Simulation summary

r2SCAN+rVV10 on rescaled PBEsol geometries run on Ni (Fm-3m, cubic), atomic sulfur adsorbed on the (111) surface, non-reconstructed (332) vicinal, 11.3 Å terraces separated by close-packed type-B steps with triangular microfacets, S at 7.3 Å intervals along the step, each binding 1 step-bottom, 2 step-edge and 2 terrace Ni finished: S magnetic moment = 0.1 μ_B